DFT results

1. NiPtO₄ [Cmmm, #65]: hybrid DFT (HSE06) theoretical band gap 0.5 eV
2. Y₃RuO₆ [R-3, #148]: hybrid DFT (HSE06) theoretical band gap 2.2 eV
3. C₂H₁₂Cl₆N₆Sn [C2/c, #15]: hybrid DFT (HSE06) theoretical band gap 4.1 eV
4. SrGe₂O₅ [P-1, #2]: hybrid DFT (HSE06) theoretical band gap 4.3 eV
5. NbMnNi14 [P4/mmm]: DFT (r2SCAN) theoretical band gap 0.0 eV
6. MgInGaSe4 [I-4]: hybrid DFT (HSE06) theoretical band gap 2.7 eV
7. SrAsSe₃ [P2₁/c, #14]: r2SCAN+rVV10 theoretical band gap 1.8 eV
8. VP2O4Cl7 [P-1]: r2SCAN+rVV10 theoretical band gap 2.1 eV